Calculated properties

At the r2SCAN+rVV10 level, C5H11N13O7 in P-1 shows a nearest-neighbour H–O distance of 0.97 Å, a nearest-neighbour H–N distance of 1.01 Å, a nearest-neighbour O–N distance of 1.24 Å and a nearest-neighbour C–N distance of 1.30 Å.